Simulation summary

We ran ωB97M-V//ωB97X-D3(BJ) on the gas-phase dissociation P(CF3)3⁺ → P(CF3)2⁺ (rearranged) + CF3 (remark: not checked against measurements) and found that its dissociation energy at 0 K is 0.75 eV.

When the gas-phase dissociation ZnMe(NEt2)⁺ → ZnMe + NEt2⁺ (rearranged) is calculated with ωB97M-V//ωB97X-D3(BJ) (remark: not checked against measurements), the dissociation energy at 0 K is 0.97 eV.

When the breakup of the free negative ion GeH2FCl⁻ into GeH2Cl and F⁻ fragments is calculated with ωB97M-V//ωB97X-D3(BJ) (remark: not checked against measurements), the dissociation energy at 0 K is 2.65 eV.

When the gas-phase dissociation Ni(CO)4⁺ → Ni(CO)3 + CO⁺ is calculated with ωB97M-V//ωB97X-D3(BJ) (remark: not checked against measurements; unsure, as CCSD(T) disagrees; the double hybrid and the other functionals disagree; may be wrong, to judge by measurements), the dissociation energy at 0 K is 7.44 eV.

When the gas-phase reaction TiF2(OH)⁻ → TiF2⁻ + OH is calculated with ωB97M-V//ωB97X-D3(BJ) (remark: not checked against measurements), the dissociation energy at 0 K is 4.76 eV.

When the gas-phase reaction TaO2F⁻ → TaOF⁻ + O is calculated with ωB97M-V//ωB97X-D3(BJ) (remark: not checked against measurements), the dissociation energy at 0 K is 7.69 eV.

We ran ωB97M-V//ωB97X-D3(BJ) on the gas-phase dissociation SiH2(NEt2)⁺ → SiH(NEt2) + H⁺ (remark: not checked against measurements) and found that its dissociation energy at 0 K is 9.44 eV.

When the gas-phase dissociation Ta(NtBu)H3⁺ (rearranged) → Ta(NtBu)H2 + H⁺ is calculated with ωB97M-V//ωB97X-D3(BJ) (remark: not checked against measurements), the dissociation energy at 0 K is 8.85 eV.

We ran ωB97M-V//ωB97X-D3(BJ) on the RhF3 + F⁺ dissociation channel of isolated RhF4⁺ (remark: not checked against measurements; a ground state's spin is unsure) and found that its dissociation energy at 0 K is 7.60 eV.

When Br loss from SiFBrI2⁺ to give SiFI2⁺ in the gas phase is calculated with ωB97M-V//ωB97X-D3(BJ) (remark: not checked against measurements), the dissociation energy at 0 K is 1.75 eV.

We ran ωB97M-V//ωB97X-D3(BJ) on the gas-phase dissociation Ge(OH)(OiPr)⁺ → Ge(OH) + OiPr⁺ (rearranged) (remark: not checked against measurements) and found that its dissociation energy at 0 K is 0.44 eV.

We ran ωB97M-V//ωB97X-D3(BJ) on the breakup of the free negative ion WOBr2⁻ into WBr2 and O⁻ fragments (remark: not checked against measurements) and found that its dissociation energy at 0 K is 8.17 eV.

We ran ωB97M-V//ωB97X-D3(BJ) on F loss from WF2Cl3⁺ to give WFCl3⁺ in the gas phase (remark: not checked against measurements) and found that its dissociation energy at 0 K is 4.02 eV.

When the gas-phase dissociation SnMe(NMe2)2⁺ → SnMe(NMe2) + NMe2⁺ is calculated with ωB97M-V//ωB97X-D3(BJ) (remark: not checked against measurements; a ground state's spin is unsure; the ion is taken intact, though it has a lower isomer), the dissociation energy at 0 K is 3.77 eV.

When the gas-phase reaction C2F5COF⁻ → CF3CF2CO⁻ + F (parent molecule: pentafluoropropionyl fluoride) is calculated with ωB97M-V//ωB97X-D3(BJ) (remark: not checked against measurements), the dissociation energy at 0 K is 3.95 eV.

We ran ωB97M-V//ωB97X-D3(BJ) on the gas-phase dissociation TiCl3(NEt2)⁻ → TiCl3 + NEt2⁻ (remark: not checked against measurements) and found that its dissociation energy at 0 K is 4.55 eV.